DFT results

| formula | symmetry | functional | result |
|---|---|---|---|
| rhombohedral MgCo2SbO6 | R3 | r²SCAN+U | hole mass (in the ab plane) 3.8 m_e; hole mass (along c) 2.9 m_e |
| monoclinic K3H2I3 | C2/m | r²SCAN+rVV10 | hole mass (at 6° from the normal to the bc plane) 1.7 m_e; hole mass (along b) 2.5 m_e; hole mass (at 6° from c) 4.8 m_e |
| tetragonal RbNaS | P4/nmm | r²SCAN+rVV10 | hole mass (in the ab plane) 1.7 m_e; hole mass (along c) 6.9 m_e |
| Ra2NF | R-3m | r²SCAN+rVV10 | hole mass (in the ab plane) 3.0 m_e; hole mass (along c) 12 m_e |
| monoclinic C15H22O | P21 | r²SCAN+rVV10 | hole mass (along b) 7.0 m_e |
| orthorhombic CsRbAl2As2O7 | Imm2 | DFT (r2SCAN) | hole mass (along b) 1.4 m_e; hole mass (along a) 5.0 m_e |
| Tl3Bi2NpTe6 | C2/m | r²SCAN+rVV10 | hole mass (at 8° from c) 0.57 m_e; hole mass (at 8° from the normal to the bc plane) 0.91 m_e; hole mass (along b) 1.5 m_e |
| monoclinic GaH2P3O10·2H2O | P2/c | r²SCAN+rVV10 | hole mass (at 2° from the normal to the ab plane) 4.1 m_e; hole mass (along b) 7.0 m_e; hole mass (at 2° from a) 11 m_e |
| rhombohedral Rb6SnBr8 | R-3 | r²SCAN+rVV10 | hole mass (in the ab plane) 11 m_e; hole mass (along c) 20 m_e |
| Fe2SiO4 | R-3 | r²SCAN+U | hole mass (in the ab plane) 36 m_e |
| rhombohedral PbCd3Cl8 | R-3m | r²SCAN+rVV10 | hole mass (in the ab plane) 2.0 m_e; hole mass (along c) 4.3 m_e |
| monoclinic Na2CaCeTe4 | P2/m | r²SCAN+rVV10 | hole mass (at 12° from [101]) 1.1 m_e; hole mass (at 12° from [10−1]) 2.1 m_e; hole mass (along b) 2.1 m_e |
| hexagonal FrYS2 | P63/mmc | r²SCAN+rVV10 | hole mass (in the ab plane) 2.0 m_e; hole mass (along c) 0.56 m_e |
| monoclinic Cs4As2O7 | C2 | DFT (r2SCAN) | hole mass (at 7° from a) 10 m_e; hole mass (along b) 13 m_e |
| orthorhombic BaSrGe | Pnma | DFT (r2SCAN) | hole mass (along b) 0.10 m_e; hole mass (along a) 0.94 m_e; hole mass (along c) 1.4 m_e |
| monoclinic Na4NiSeO6 | C2 | r²SCAN+U | hole mass (along b) 13 m_e; hole mass (along a) 14 m_e; hole mass (normal to the ab plane) 40 m_e |
| trigonal Na3OsO5 | P3121 | DFT (r2SCAN) | hole mass (in the ab plane) 32 m_e |
| orthorhombic ordered K0.2Na0.8I | Immm | r²SCAN+rVV10 | hole mass (along a) 1.5 m_e; hole mass (along b) 2.0 m_e; hole mass (along c) 3.1 m_e |
| trigonal BaYPuO6 | P-31c | DFT (r2SCAN) | hole mass (in the ab plane) 6.6 m_e; hole mass (along c) 2.3 m_e |
| triclinic NaZnHP2O7 | P-1 | DFT (r2SCAN) | hole mass (at 10° from a) 2.1 m_e; hole mass (at 16° from c) 14 m_e; hole mass (at 5° from the normal to the ac plane) 36 m_e |
| triclinic KNa2MnCl6 | P1 | r²SCAN+U+rVV10 | hole mass (at 16° from [1−11]) 6.8 m_e; hole mass (at 14° from [1−1−1]) 28 m_e |
| triclinic C16H16N4O | P-1 | r²SCAN+rVV10 | hole mass (along b) 3.2 m_e |
| tetragonal Tl2CeSe2Cl2 | I4/mmm | r²SCAN+rVV10 | hole mass (in the ab plane) 0.32 m_e |
| orthorhombic Ca2CuF6 | Cmce | DFT (r2SCAN) | hole mass (along b) 26 m_e; hole mass (along c) 26 m_e |
| GdBiTe3 | R3m | r²SCAN+rVV10 | hole mass (in the ab plane) 0.67 m_e; hole mass (along c) 0.61 m_e |
| monoclinic K3LiIrO4 | C2/c | DFT (r2SCAN) | hole mass (at 5° from [101]) 16 m_e; hole mass (along b) 27 m_e |
| malayaite (CaSnSiO5) | - | DFT (r2SCAN) | hole mass (at 21° from a) 1.3 m_e; hole mass (at 21° from the normal to the ab plane) 4.5 m_e; hole mass (along b) 22 m_e |
| calcite-type VBO3 | - | r²SCAN+U | hole mass (in the ab plane) 6.1 m_e; hole mass (along c) 6.3 m_e |
| triclinic C9H8CuN4O3 | P-1 | r²SCAN+rVV10 | hole mass (along a) 4.4 m_e |
| AmSbO4 | P21/c | DFT (r2SCAN) | hole mass (along b) 25 m_e; hole mass (at 7° from [101]) 43 m_e |
| orthorhombic LiLaPaN3 | Cmcm | DFT (r2SCAN) | hole mass (along a) 0.82 m_e; hole mass (along b) 2.9 m_e; hole mass (along c) 5.6 m_e |
| tetragonal Rb2PtCl4 | P4/mmm | r²SCAN+rVV10 | hole mass (in the ab plane) 19 m_e; hole mass (along c) 4.6 m_e |